DFT results

Crystal	Case	Theory	Remark	ε(+2/+1) − E_VBM of bixbyite In2O3 [eV]
O_i near the a-Al2O3/bixbyite In2O3(001) interface	2.7 Å into the amorphous Al2O3 from interface 2, bonded to 1 Al + 1 In + 1 O at charge +2, bonded to 3 Al at charge -2	TASK	one site in one model; a metastable level in HSE06; the glass itself may hold the carrier; not converged with the cell's size; its depth differs with its charge; the same calculation in HSE06 missed its lab check	0.70